Calculated properties

* RhIn₄ (001) surface (P4/mmm), 6.0 Å film: HSE06 WF 4.19 eV
* Ti₃Co₂ (110) surface (P4/mmm), 4.2 Å film: r²SCAN (remark: doubtful) WF 4.09 eV
* Pd₃Ni, (0001) film, about 9 Å thick: r²SCAN WF 5.15 eV
* TaWS₃Se (Cm), sheet, 3 layers: HSE06+D3(BJ) (remark: doubtful) WF 6.09 eV
* niobium(IV) oxide (100) surface (P1̄), 8.3 Å film: PBEsol WF 4.30 eV
* IrRhIn2 (Fm-3m), (110) surface, 4.5 Å film: r²SCAN WF 4.66 eV
* zirconium(IV) telluride (110) surface (C2/m), 10.7 Å film: PBEsol WF 4.44 eV
* NbNi₄P₂ (001) surface (P4₂/mnm), 5.3 Å film: r²SCAN WF 4.72 eV